formula & symmetry & method & result \\
\hline
intermetallic Zr$_5$AgIn$_3$ & P6$_3$/mcm & r2SCAN & crystallographic density D$_x$ 7.64 g/cm^3; ΔE vs. competing phases 30 meV atom⁻¹; cohesion energy 4.59 eV/atom; density of states at the Fermi level 0.94 per eV per atom \\
iron tantalum silicide Fe$_2$TaSi & Fm-3m & r2SCAN & maximum atomic magnetic moment μ$_{max}$ 1.34 Bohr magnetons; magnetization 0.00 T; spin polarization ratio at the Fermi energy (absolute value) 0.00 %; energy of the lowest non-ferromagnetic order relative to the ferromagnetic state -92 meV per magnetic atom \\